Formula  Space group  Case  Functional  Result
D88 Ti5Si3  -  Zn dopant on a Si site, 1 in every 18 substituted  MACE-MPA-0 (machine-learned potential)  substitution energy 1.90 eV
BaAu3Si  I4mm, tetragonal  Zn dopant on an Au site (9-fold site), 1 in every 15 substituted  PBEsol  density of states within about 0.4 eV of the Fermi level 0.419 states/eV per atom
Ba4MgIn  P4/mmm  -  PBEsol  density of states within about 0.4 eV of the Fermi level 1.034 states/eV per atom
Sc2C  P-3m1  Sb substituting for Sc, 1 in 18  HSE06  substitution energy 1.92 eV